crystal; system; method; remark; result
gaseous Hf(CH3)2Cp2; 10 Pa in 100 Pa of N2; unimolecular rate theory on r²SCAN-D4//PBE0-D3(BJ); "the same calculation in ωB97M-V missed its lab check on main-group rates; faster routes may be missing"; "common logarithm of the total one-step unimolecular decomposition rate constant, in s⁻¹, at 100 °C -10.8; common logarithm of the total one-step unimolecular decomposition rate constant, in s⁻¹, at 200 °C -5.9; common logarithm of the total one-step unimolecular decomposition rate constant, in s⁻¹, at 300 °C -2.7; common logarithm of the total one-step unimolecular decomposition rate constant, in s⁻¹, at 400 °C -0.5; temperature at which the total single-step unimolecular decomposition rate constant reaches 0.01 s⁻¹ 330 °C"
gaseous Al(C2H5)F2; 10 Pa in N2 diluent (100 Pa); unimolecular rate theory on r²SCAN-D4//PBE0-D3(BJ); the same calculation in ωB97M-V missed its lab check on main-group rates; "common logarithm of the total one-step unimolecular decomposition rate constant, in s⁻¹, at 100 °C -8.6; common logarithm of the total one-step unimolecular decomposition rate constant, in s⁻¹, at 200 °C -4.1; common logarithm of the total one-step unimolecular decomposition rate constant, in s⁻¹, at 300 °C -1.2; common logarithm of the total one-step unimolecular decomposition rate constant, in s⁻¹, at 400 °C 0.9; temperature at which the total single-step unimolecular decomposition rate constant reaches 0.01 s⁻¹ 270 °C"
gaseous Zn(C2H5)(acac); 10 Pa in 100 Pa of N2, acac: acetylacetonate; unimolecular rate theory on PBE0-D3(BJ); the same calculation in ωB97M-V missed its lab check on main-group rates; "common logarithm of the total one-step unimolecular decomposition rate constant, in s⁻¹, at 100 °C -15.4; common logarithm of the total one-step unimolecular decomposition rate constant, in s⁻¹, at 200 °C -9.4; common logarithm of the total one-step unimolecular decomposition rate constant, in s⁻¹, at 300 °C -5.2; common logarithm of the total one-step unimolecular decomposition rate constant, in s⁻¹, at 400 °C -1.6; temperature at which the total single-step unimolecular decomposition rate constant reaches 0.01 s⁻¹ 390 °C"
gaseous Al(CH3CH(CH2)CH3)2Br; 10 Pa in 100 Pa of N2; unimolecular rate theory on CCSD(T)//PBE0-D3(BJ); the same calculation in ωB97M-V missed its lab check on main-group rates; "common logarithm of the total one-step unimolecular decomposition rate constant, in s⁻¹, at 100 °C -3.8; common logarithm of the total one-step unimolecular decomposition rate constant, in s⁻¹, at 200 °C -0.3; common logarithm of the total one-step unimolecular decomposition rate constant, in s⁻¹, at 300 °C 2.1; common logarithm of the total one-step unimolecular decomposition rate constant, in s⁻¹, at 400 °C 3.7; temperature at which the total single-step unimolecular decomposition rate constant reaches 0.01 s⁻¹ 145 °C"
gaseous HCHO; 10 Pa in N2 diluent (100 Pa); unimolecular rate theory on ωB97M(2)//PBE0-D3(BJ); the same calculation in ωB97M-V missed its lab check on main-group rates; "common logarithm of the total one-step unimolecular decomposition rate constant, in s⁻¹, at 100 °C -38.5; common logarithm of the total one-step unimolecular decomposition rate constant, in s⁻¹, at 200 °C -28.1; common logarithm of the total one-step unimolecular decomposition rate constant, in s⁻¹, at 300 °C -21.3; common logarithm of the total one-step unimolecular decomposition rate constant, in s⁻¹, at 400 °C -16.5"
gaseous CHF3; 10 Pa in 100 Pa of N2; unimolecular rate theory on r²SCAN-D4//PBE0-D3(BJ); the same calculation in ωB97M-V missed its lab check on main-group rates; "common logarithm of the total one-step unimolecular decomposition rate constant, in s⁻¹, at 100 °C -25.7; common logarithm of the total one-step unimolecular decomposition rate constant, in s⁻¹, at 200 °C -17.6; common logarithm of the total one-step unimolecular decomposition rate constant, in s⁻¹, at 300 °C -12.3; common logarithm of the total one-step unimolecular decomposition rate constant, in s⁻¹, at 400 °C -8.7; temperature at which the total single-step unimolecular decomposition rate constant reaches 0.01 s⁻¹ 735 °C"